DFT (PBEsol) predicts that MnPtO3 [R-3] has a magnetic moment of 0.00 μB per atom.
hybrid DFT (HSE06) predicts that Hg4MnSe2Te3 [Imm2] (remark: not the ground state) has a magnetic moment of 0.50 μB per atom.
HISS gives LaPdMnGe2 [#22] a magnetic moment of 0.89 μB per atom.
DFT-LDA gives MgMnSi [#129] (remark: not the ground state) a magnetic moment of 0.56 μB per atom.
DFT (PBEsol) predicts that Co4Rh [#87] (-1% biaxial strain in the (001) plane) has a magnetic moment of 1.49 μB per atom.
PBEsol+SOC gives SrCu3O4 [#123] a magnetic moment of 0.08 μB per atom.
HLE17 gives YCrF6 [#148] (-1.5% biaxial strain in the (0001) plane) a magnetic moment of 0.38 μB per atom.
hybrid DFT (HSE06) predicts that Cu7Co [#225] (remark: not the ground state) has a magnetic moment of 0.26 μB per atom.
DFT-LDA gives VPd2 [#63] a magnetic moment of 0.11 μB per atom.
DFT (PBEsol) predicts that CaMn2As2 [#164] (remark: not the ground state) has a magnetic moment of 0.87 μB per atom.
DFT (r2SCAN) predicts that MgVO2 [#12] has a magnetic moment of 0.00 μB per atom.
hybrid DFT (HSE06) predicts that Sr2LaFeO6 [#225] (remark: not the ground state) has a magnetic moment of 0.30 μB per atom.
DFT (r2SCAN) predicts that PtPd3Mn4 [#139] has a magnetic moment of 0.00 μB per atom.
DFT-LDA gives Ni5Sn [#65] a magnetic moment of 0.11 μB per atom.
r2SCAN+D3(BJ) predicts that Hf2VW [#225] has a magnetic moment of 0.65 μB per atom.
PBEsol+SOC predicts that TiCo7 [#225] (remark: doubtful) has a magnetic moment of 1.13 μB per atom.